Calculated properties

With r2SCAN, we obtain for monoclinic Rh3Pt2Cu [C2/m, monoclinic] a volume of 14.0 Å³/atom. Calculations on rhombohedral Na3In3SnS8 [R-3m, rhombohedral] with r2SCAN yield a hole mass (in the ab plane) of 0.65 m_e and a hole mass (along c) of 12 m_e. Calculations on orthorhombic Ca2Pt6BP [Pmmn, orthorhombic] with r2SCAN yield an interband ε2 (0.5 eV) of 75, an interband ε2 (0.75 eV) of 51, an interband ε2 (1 eV) of 37, an interband ε2 (1.25 eV) of 29, an interband ε2 (1.5 eV) of 21 and an interband ε2 (2 eV) of 15. Calculations on trigonal Na3AmSb2 [P-3m1, trigonal] with r2SCAN+rVV10 yield a mean Bader basin volume (Na) of 10.2 Å³, a mean Bader basin volume (Am) of 26.4 Å³ and a mean Bader basin volume (Sb) of 52.9 Å³. With r2SCAN+rVV10, we obtain for monoclinic Rb3La2PuSe6 [C2/m, monoclinic] an electrons per atom (filled shells, Pu 5f) of 5.3, a band centre from the valence band top (filled shells, Pu 5f) of -0.58 eV, an electrons per atom (filled shells, Se 4p) of 4.8 and a band centre from the valence band top (filled shells, Se 4p) of -2.11 eV. Calculations on triclinic SrV(BO3)2 [P-1, triclinic] with r2SCAN+U yield an energy of formation of -2.82 eV/atom. Calculations on monoclinic Mg2Pt2Ga [C2/c, monoclinic] with r2SCAN yield a unscreened plasma energy of free electrons of 4.03 eV, a least unscreened plasma energy over polarisations of 3.09 eV, a lowest plasmon of 14.97 eV, a plasmonic quality −ε1/ε2 at 633 nm of 0.25, a sunlight absorbed by an opaque piece of 39 % and a daylight through a 10 nm film of 31 %. Calculations on tetragonal HfZr4Cu [P4/mmm, tetragonal] with r2SCAN yield an energy of formation of -0.02 eV/atom. Calculations on CuZnAl [Imm2] with r2SCAN yield a plasma frequency of 7.33 eV, a rms Fermi velocity of 11.8 ×10⁵ m/s, a resistivity times mean free path of 11.4 ×10⁻¹⁶ Ω m², a lowest plasma frequency of 4.44 eV, a highest plasma frequency of 8.44 eV and a resistivity times mean free path along best axis of 8.84 ×10⁻¹⁶ Ω m². With r2SCAN+rVV10, we obtain for monoclinic (C10H10N2I)(PF6) [C2/m, monoclinic] an electron mass (along a) of 1.3 m_e and an electron mass (along b) of 11 m_e. With r2SCAN, we obtain for orthorhombic CdPdRh2O6 [Cmmm, orthorhombic] a reflectance (450 nm) of 33 %, a reflectance (550 nm) of 33 %, a reflectance (633 nm) of 26 % and a reflectance (650 nm) of 25 %. With r2SCAN+rVV10, we obtain for trigonal LiCaYBr6 [P-31c, trigonal] a distance to the next valence band of 0.05 eV. Calculations on tetragonal ZnGa14Sn [P4/mmm, tetragonal] with r2SCAN yield an energy of formation of 0.16 eV/atom. With r2SCAN, we obtain for LaGaAl2 [Amm2] a field gradient Vzz (Ga) of 0.96 ×10²¹ V/m², a field gradient's asymmetry (Ga) of 0.87, a quadrupole coupling size (Ga) of 3.98 MHz and a highest NQR line (Ga) of 2.23 MHz. With r2SCAN, we obtain for orthorhombic Ca2Au4In3 [Cmce, orthorhombic] a states at the Fermi level per eV per atom of its element (Ca 3d) of 0.35, a states at the Fermi level per eV per atom of its element (Au 5d) of 0.074, a states at the Fermi level per eV per atom of its element (In 5s) of 0.072 and a states at the Fermi level per eV per atom of its element (In 5p) of 0.51. Calculations on monoclinic Cu3Ag2Au2 [C2/m, monoclinic] with r2SCAN yield an elastic constant (C44) of 58.8 GPa, an elastic constant (C55) of 34.4 GPa, an elastic constant (C66) of 40.4 GPa, an elastic constant (C15) of -16.0 GPa, an elastic constant (C25) of -2.6 GPa and an elastic constant (C35) of 14.3 GPa.